Computed values

r2SCAN+U+rVV10 and HSE06 run on trigonal ferric chloride (P312, No. 149) finished: second-order elastic constant C11 = 59.2 GPa, second-order elastic constant C12 = 18.7 GPa, second-order elastic constant C13 = 3.9 GPa, second-order elastic constant C33 = 26.2 GPa, second-order elastic constant C44 = 4.7 GPa, second-order elastic constant C15 = 0.7 GPa
r2SCAN+rVV10 and r2SCAN run on monoclinic CaGeSe2 (Pm, No. 6) finished: second-order elastic constant C44 = 12.5 GPa, second-order elastic constant C55 = 11.1 GPa, second-order elastic constant C66 = 42.9 GPa, second-order elastic constant C15 = 1.5 GPa, second-order elastic constant C25 = 1.4 GPa, second-order elastic constant C35 = 1.4 GPa
r2SCAN+rVV10 and r2SCAN run on monoclinic KNdSiS4 (P21, No. 4) finished: second-order elastic constant C46 = -0.7 GPa
r2SCAN meta-GGA run on Y6Al2SiS14 (P3) finished: second-order elastic constant C11 = 124 GPa, second-order elastic constant C12 = 38.7 GPa, second-order elastic constant C13 = 55.2 GPa, second-order elastic constant C33 = 72.7 GPa, second-order elastic constant C44 = 40.8 GPa, second-order elastic constant C14 = 4.1 GPa